* monoclinic hafnium(IV) oxide in P2$_1$/c, rhenium incorporated on the hafnium sublattice, M$_{tot}$ = 1 μ_B at q = -2, M$_{tot}$ = 0 μ_B at q = -3, metastable state at q = -2: HISS (remark: one charge is never the lowest (negative U); this method missed its lab check) (2−/3−) triple acceptor level above the valence band 5.67 eV, (2−/3−) triple acceptor level below the conduction band 0.91 eV
* 3C-SiC in F-43m, Mn on Si's site, in its lowest form at each charge: DD-r2SCAN (remark: not checked against measurements) (0/−) acceptor level above the valence band 1.79 eV, rate of change with pressure of E$_T$ − E$_V$ for the (0/-1) level 13 meV/GPa, ∂(E$_{CBM}$ − ε(0/-1))/∂P -15 meV/GPa
* β-gallium sesquioxide in C2/m, rhenium incorporated on the gallium sublattice, lowest formation energy configuration for each q: hybrid DFT (HSE06) (remark: not checked against measurements) (2+/+) double donor level above the valence band 1.79 eV, rate of change with pressure of E$_T$ − E$_V$ for the (+2/+1) level 2 meV/GPa, ∂(E$_{CBM}$ − ε(+2/+1))/∂P 45 meV/GPa
* InGaZnO4 in P2/m, Zn on In's site, with its cations ordered, in its lowest form at each charge: hybrid DFT (HSE06) (remark: not checked against measurements) (+/0) donor level above the valence band 0.15 eV, rate of change with pressure of E$_T$ − E$_V$ for the (+1/0) level -18 meV/GPa, ∂(E$_{CBM}$ − ε(+1/0))/∂P 41 meV/GPa
* alpha-Al2O3 in R-3c, Br on O's site, net spin 0 μB at charge +5 and 1 μB at charge +4: DD-r2SCAN (remark: it has rearranged away from the named sites; one charge is never the lowest (negative U); an unsure charge correction) (5+/4+) transition level above the valence band 2.06 eV, (5+/4+) transition level below the conduction band 8.08 eV
* substitutional Bi on the N site (Bi_N) in freestanding monolayer h-BN: r2SCAN+rVV10 + SOC (remark: such values missed their lab check) (+/0) donor level above the valence band 0.10 eV, defect level ε(+1/0) with respect to the vacuum level -5.94 eV, (0/−) acceptor level above the valence band 4.78 eV, defect level ε(0/-1) with respect to the vacuum level -1.26 eV
* β-Si3N4 in P63/m, Li on Si's site: DD-RSH-CAM (0/−) acceptor level above the valence band 1.61 eV, (0/−) acceptor level below the conduction band 5.27 eV, (−/2−) double acceptor level above the valence band 2.26 eV, (−/2−) double acceptor level below the conduction band 4.63 eV, (2−/3−) triple acceptor level above the valence band 3.04 eV, (2−/3−) triple acceptor level below the conduction band 3.84 eV
* 2H-tungsten(IV) selenide in P6$_3$/mmc, barium incorporated on the tungsten sublattice: hybrid DFT (HSE06) (remark: not converged with the cell's size) (0/−) acceptor level above the valence band 0.41 eV, (0/−) acceptor level below the conduction band 1.10 eV
* GaAl7N8 in Cm, Sb on Al's site, an ordered alloy, on the 4b site with 4 N neighbours at a mean 1.89 Å: G0W0 from r2SCAN + r2SCAN relaxation energies (remark: a charge may not be stable; the host's gap may be too narrow; not converged with the cell's size; not checked against measurements) (0/−) acceptor level above the valence band 5.08 eV, (−/2−) double acceptor level above the valence band 5.12 eV
* elemental silicon (Si), manganese at a substitutional site, lowest formation energy configuration for each q: DD-r2SCAN (0/−) acceptor level above the valence band 0.65 eV, rate of change with pressure of E$_T$ − E$_V$ for the (0/-1) level 3 meV/GPa, ∂(E$_{CBM}$ − ε(0/-1))/∂P -20 meV/GPa [lab value: Si (Fd-3m): defect level below the conduction band = 0.43 eV (for Mn, acceptor, substitutional)]
* monoclinic ZrO2 in P21/c, Ti on Zr's site, in its lowest form at each charge: hybrid DFT (HSE06) (remark: not checked against measurements) (0/−) acceptor level above the valence band 3.75 eV, rate of change with pressure of E$_T$ − E$_V$ for the (0/-1) level 19 meV/GPa, ∂(E$_{CBM}$ − ε(0/-1))/∂P -23 meV/GPa
* Br_S point defect in suspended monolayer 2H-MoS$_2$: dielectric-dependent range-separated hybrid r2SCAN (remark: such values missed their lab check) (+/0) donor level above the valence band 1.64 eV, (+/0) donor level below the conduction band 1.12 eV, defect level ε(+1/0) with respect to the vacuum level -5.02 eV, (0/−) acceptor level above the valence band 2.55 eV, (0/−) acceptor level below the conduction band 0.20 eV, defect level ε(0/-1) with respect to the vacuum level -4.11 eV
* 2H-WS2 in P63/mmc, Cu on W's site: hybrid DFT (HSE06) (remark: less sure for a partly filled d or f shell; a lower state may be missing; this method missed its lab check) (−/2−) double acceptor level above the valence band 1.17 eV, (−/2−) double acceptor level below the conduction band 0.42 eV
* cubic Y2O3 in Ia-3, interstitial Pd: G0W0 from r2SCAN + r2SCAN relaxation energies (remark: a lower state may be missing; less sure for a partly filled d or f shell; an unsure finite-size correction; the host's gap may be too narrow; not converged with the cell's size; not checked against measurements) (4+/3+) transition level above the valence band 0.85 eV
* zinc-blende boron monophosphide in F$\bar{4}$3m, magnesium incorporated on the boron sublattice: r2SCAN with HSE06 band edges (remark: this method missed its lab check) (0/−) acceptor level above the valence band 0.77 eV, (0/−) acceptor level below the conduction band 1.19 eV
* O$_2$_Se in free-standing monolayer 1T-ZrSe$_2$: r2SCAN+rVV10 (remark: a shallow level, mostly set by the cell's size; depends on the cell's size; one charge is never the lowest in HSE06 (negative U); such values missed their lab check) (−/2−) double acceptor level above the valence band 0.41 eV, (−/2−) double acceptor level below the conduction band 0.43 eV, defect level ε(-1/-2) with respect to the vacuum level -5.58 eV
* zinc monoxide (ZnO), hydrogen in an interstitial position adjacent to nitrogen incorporated on the oxygen sublattice, lowest formation energy configuration for each q: hybrid DFT (HSE06) (remark: not checked against measurements) (+/0) donor level above the valence band 0.34 eV, rate of change with pressure of E$_T$ − E$_V$ for the (+1/0) level -39 meV/GPa, ∂(E$_{CBM}$ − ε(+1/0))/∂P 55 meV/GPa